Q: What does r²SCAN give for Y4CoCuPd in P2/m?
A: The computed band gap is 0.00 eV.